First-principles data

Se<sub>2</sub>Ti in P6<sub>3</sub>mc, No. 186, -1.6% biaxial strain in the (0001) plane by HSE06+D3(BJ) => density of states within about 0.2 eV of the Fermi level 0.222 states/eV per atom, energy relative to the unstrained cell 5.117 meV/atom, mean in-plane stress, positive in tension -2.688 GPa
Ga<sub>2</sub>InSe<sub>2</sub> in R3m, No. 160 by DFT-PBEsol => density of states within about 0.2 eV of the Fermi level 0.302 states/eV per atom
CHf<sub>2</sub>N<sub>2</sub>Zr in P3m1, No. 156, +3% uniaxial strain along [11-20] by DFT-HSE06 => density of states within about 0.2 eV of the Fermi level 0.227 states/eV per atom, energy relative to the unstrained cell 14.19 meV/atom, uniaxial stress, positive in tension 11.98 GPa
VPtS3Se in P3m1 by rVV10+SOC => density of states within about 0.2 eV of the Fermi level 0.331 states/eV per atom, largest spin moment on one atom 1.167 μB, largest orbital moment on one atom, in size 0.019 μB
Pd2Si in P4/nmm by DFT-HSE06 => density of states within about 0.2 eV of the Fermi level 0.111 states/eV per atom
ordered Zr<sub>2</sub>In<sub>0.5</sub>Al<sub>0.5</sub> in P-6m2, No. 187 by DFT-PBEsol => density of states within about 0.2 eV of the Fermi level 0.983 states/eV per atom, shear modulus (Hill average) 53.05 GPa, Young's modulus (Hill average) 137.0 GPa, elastic constant C11 184.1 GPa, elastic constant C12 97.34 GPa, elastic constant C13 53.56 GPa
AuTi<sub>3</sub> in Cmcm, No. 63 by DFT-HSE06 => density of states within about 0.2 eV of the Fermi level 0.493 states/eV per atom
Mg3Pd3In in R-3m by DFT-r2SCAN => density of states within about 0.2 eV of the Fermi level 0.351 states/eV per atom